Calculated properties

When N on O's site next to Na on Mg's site in MgO (Fm-3m) (in its lowest form at each charge) is calculated with DD-r2SCAN (remark: not checked against measurements), the relaxation volume (charge 0) is 8.1 Å³.
We ran HISS on interstitial O near the interface of HfO2/SiO2 on Si(110) (0.7 Å into the amorphous SiO2 from interface 1, the upper (110) face of Si against SiO2, bonded to 2 Si at charge 0, bonded to 2 Si at charge -2) (remark: one site in one model; a metastable level in HSE06; its rebonding leaves an atom further out short of a bond; its depth differs with its charge; the same calculation in HSE06 missed its lab check) and found that its transition level above valence band of Si (-1/-2) is 1.38 eV.